First-principles data

Heusler Fe2SnTi [Fm-3m, #225] by DFT (r2SCAN) -> B0 132 GPa
FeMn2MoO6 [P1, #1] by r²SCAN+U -> B0 162 GPa
CuO2Pd [I4122, #98] by r²SCAN+U -> B0 173 GPa
Co3MoN4 [Pmn21, #31] by DFT (r2SCAN) -> B0 137 GPa
GaLi2Mn2Te5 [P1, #1] by DFT (r2SCAN) -> B0 30 GPa
BFeTa [Pnma, #62] by DFT (r2SCAN) -> B0 271 GPa
NiCr3O6 [R3] by r²SCAN+U -> B0 227 GPa
AsGa2Ni3 [Pnma, #62] by DFT (r2SCAN) -> B0 141 GPa
(H3O)Fe2O(AsF6)4F [Pmc21] by r²SCAN+U+rVV10 -> B0 23 GPa
N21Sc8Ti10 [Cm, #8] by DFT (r2SCAN) -> B0 190 GPa
copper metavanadate (CuV2O6) [P-1, #2] by r²SCAN+U -> B0 39 GPa
LiTa12O12 [P4/mmm] by DFT-PBEsol -> B0 277 GPa
ScClF6 [Cmcm] by DFT (r2SCAN) -> B0 28 GPa
Bi4CdIn3Li [P-43m, #215] by r²SCAN+rVV10 -> B0 38 GPa
InO2Rb [I-42d, #122] by r²SCAN+rVV10 -> B0 51 GPa
Au6Cs5 [P4/mmm, #123] by DFT (r2SCAN) -> B0 21 GPa